Calculated properties

r²SCAN predicts that Zr-doped InAs (F-43m, 5.6×10²⁰ cm⁻³, 3.12% of In sites substituted) (periodic array of neutral dopants, at the undoped r2SCAN+rVV10 lattice, a competing form, site symmetry -43m) (remark: not checked against measurements) has an energy relative to the preferred form with site symmetry 222 of 0.05 eV, a mean nearest-neighbor distance of Zr of 2.623 Å, a displacement of Zr from the lattice site of 0.00 Å and a magnetic moment per dopant of 0.91 μB.